First-principles data

beta-FeMoO4 [C2/m] by r²SCAN+U → density 4.33 g/cm³, energy above competing phases 15 meV/atom; vs measured: density 4.368 g/cm³ (β (MnMoO4 type, monoclinic), X-ray density)
B5SeS4 [C2/m] by r2SCAN → density 2.80 g/cm³, energy above competing phases 8 meV/atom, cohesive energy 4.95 eV/atom
LiOsN2 [P6_3/mmc] by r2SCAN → density 9.85 g/cm³, energy above competing phases 233 meV/atom, cohesive energy 4.84 eV/atom, states at Fermi level 0.28 per eV per atom
AgGaSe2 [P3_221] by r²SCAN+rVV10 → density 5.91 g/cm³, energy above competing phases 64 meV/atom, cohesive energy 3.35 eV/atom; vs measured: AgGaSe2 (I-42d): cohesive energy 3.651 eV per atom (mass spectrometry); AgGaSe2 (chalcopyrite, I-42d): density 5.84 g/cm³ (X-ray)
NaMnWCl6 [P312] by r²SCAN+U → density 3.57 g/cm³, energy above competing phases -7 meV/atom
LiCu2NbSe4 [I-4] by r²SCAN+rVV10 → density 5.06 g/cm³, energy above competing phases 130 meV/atom, cohesive energy 4.08 eV/atom
Ni2MnF6 [P4_2/mnm] by PBEsol → density 4.61 g/cm³
KSnBr3 [P213] by r2SCAN → density 3.31 g/cm³, energy above competing phases 20 meV/atom, cohesive energy 2.91 eV/atom